Calculated properties

Sr2Pd4Bi3As (P-4m2) by HSE06 -> theoretical bandgap energy 0.00 eV
C28H18N6 (P-1) by r2SCAN+rVV10 -> theoretical bandgap energy 0.28 eV
Ta-Pt-Al compound TaPtAl (I4mm) by r2SCAN -> theoretical bandgap energy 0.00 eV
CsReBrCl3 (Ama2) by r2SCAN+rVV10 -> theoretical bandgap energy 1.32 eV
sodium yttrium cadmium fluoride NaYCdF6 (P3) by HSE06 -> theoretical bandgap energy 7.47 eV
radium mercury fluoride RaHg4F12 (Im-3m) by HSE06 -> theoretical bandgap energy 0.00 eV
Ti-Ni-Rh compound Ti2Ni5Rh (Pbam) by r2SCAN -> theoretical bandgap energy 0.00 eV
PdGaCrO6 (P42nm) by HSE06 -> theoretical bandgap energy 0.95 eV
C6H4Cu2N2S2 (Ama2) by HSE06 -> theoretical bandgap energy 2.49 eV
calcium zinc germanide CaZn2Ge2 (P4/nmm) by r2SCAN -> theoretical bandgap energy 0.00 eV
sodium silver vanadium selenide NaAg3VSe4 (P-43m) by HSE06 -> theoretical bandgap energy 0.00 eV
scandium(III) selenide (R-3m) by HSE06 -> theoretical bandgap energy 1.98 eV; vs measured: Sc2Se3 (Fddd): band gap 2.13 eV
Y-Pt-Au-In compound Y3PtAu2In3 (P-62m) by r2SCAN -> theoretical bandgap energy 0.00 eV
Nb-V-Al compound Nb2V3Al (P63/mmc) by r2SCAN -> theoretical bandgap energy 0.00 eV
iron platinum antimonide Fe3PtSb8 (P2/m) by HSE06 -> theoretical bandgap energy 0.00 eV
Y-Ag-In compound Y11Ag4In9 (Cmmm) by r2SCAN -> theoretical bandgap energy 0.00 eV
cadmium beryllium selenide CdBeSe2 (I-42d) by HSE06 -> theoretical bandgap energy 2.77 eV
Ag2PbSSe (I4cm) by HSE06 -> theoretical bandgap energy 0.99 eV
zinc beryllium selenide Zn3BeSe4 (P-43m) by GW (G0W0 from r2SCAN) -> theoretical bandgap energy 3.39 eV
AmBaFeNaO6 (F-43m) by r2SCAN+U -> theoretical bandgap energy 0.42 eV
Na2InNpCl8 (P-1) by HSE06 -> theoretical bandgap energy 2.43 eV
Ba2Ge2Te5 (Pna21) by HSE06 -> theoretical bandgap energy 1.35 eV
Br3PPd (C2/m) by HSE06 -> theoretical bandgap energy 2.15 eV
Na3CeSc2S6 (C2/m) by HSE06 -> theoretical bandgap energy 2.59 eV